First-principles data

Calculations on an isolated slab with 8 metal-atom layers built from bulk ferroelectric Pca21 HfO2 in the (101) orientation (polar axis c, with 2 H2O taken up on each face and 1 × (H⁺ taken off on the positive face and H⁺ added on the negative face) per 36 Å² cell) with r2SCAN+rVV10 (remark: not checked against measurements) yield an interlayer relaxation between cation layers 1 and 2 relative to the bulk (numbered from the positive polar surface) of -4.6 %, an interlayer relaxation between cation layers 2 and 3 relative to the bulk (numbered from the positive polar surface) of 2.4 %, an interlayer relaxation between cation layers 3 and 4 relative to the bulk (numbered from the positive polar surface) of -1.0 %, an interlayer relaxation between cation layers 4 and 5 relative to the bulk (numbered from the positive polar surface) of 0.5 %, an interlayer relaxation between cation layers 5 and 6 relative to the bulk (numbered from the positive polar surface) of -0.4 % and an interlayer relaxation between cation layers 6 and 7 relative to the bulk (numbered from the positive polar surface) of 0.6 %.